Computed values

| crystal | case | theory | remark | result |
|---|---|---|---|---|
| CF2 adsorption on AlN(10-10) bearing Al–OH and N–H terminations, one per top atom | associative (non-dissociative) adsorption at 1.08 nm⁻² | r2SCAN+rVV10 | the surface is metastable, as it has a lower form; at best metastable, as a reacted form is lower in r2SCAN+rVV10 | surface distortion energy 0.53 eV; adsorbate strain energy (distortion/interaction analysis) 0.25 eV; adsorbate-surface interaction energy E_int at the adsorbed geometry -1.26 eV; nonlocal correlation contribution to the adsorption energy (dispersion) -0.17 eV; change in zero-point vibrational energy on adsorption 0.07 eV; maximum harmonic frequency of the adsorbate 1120 cm-1 |
| Si2H6 on unpassivated GaAs(110) | associative (non-dissociative) adsorption at 0.74 nm⁻² | r2SCAN+rVV10 | - | surface distortion energy 0.03 eV; adsorbate strain energy (distortion/interaction analysis) 0.07 eV; adsorbate-surface interaction energy E_int at the adsorbed geometry -0.72 eV; nonlocal correlation contribution to the adsorption energy (dispersion) -0.29 eV |